Calculated properties

Task: estimate the PBEsol ΔSCF on r2SCAN+rVV10 geometries result for a Mg atom (in C5H5Mg; bonded to 2 C, and to 3 N and Si of the surface) of reacted MgCp2 (split into C5H5Mg (on N and Si) and C5H5 (on Si)) on bare β-Si3N4(0001) (coverage 0.67 per nm²) (remark: its lab check passed, but had no case like this; the surface is metastable, as it has a lower form; its calibration, in a metal, may not carry over; other products may be lower).
Answer: binding energy Eb of the magnesium 2p3/2 level with respect to the vacuum level of the surface without adsorbates (calibrated to one measured line) 55.95 eV

Task: estimate the HSE06 ΔSCF on r2SCAN+rVV10 geometries result for a surface Mg atom (bonded to 5 O; 2.2 Å below the adsorbate-free surface's top heavy atom) beside intact adsorbed TaCl5 on clean (100)-oriented MgO surface (coverage 0.71 per nm²) (remark: its lab check passed, but had no case like this; its calibration, in a metal, may not carry over; a bond of the surface opens).
Answer: binding energy Eb of the magnesium 2p3/2 level with respect to the vacuum level of the surface without adsorbates (calibrated to one measured line) 53.59 eV

Q: What does r2SCAN ΔSCF on r2SCAN+rVV10 geometries give for a Mg atom (in C5H5Mg; bonded to 5 C, and to 3 O of the surface) of the adsorbed product of the step O-H* + MgCp2 → O-Mg(C5H5)* + CpH on hydroxylated m-HfO2(001) slab with 7.6 bridge-bonded OH per nm² of surface (coverage 0.95 per nm²) (remark: its lab check passed, but had no case like this; its calibration, in a metal, may not carry over; the product may have lower forms)?
A: The binding energy Eb of the magnesium 2p3/2 level with respect to the vacuum level of the surface without adsorbates (calibrated to one measured line) is 54.97 eV.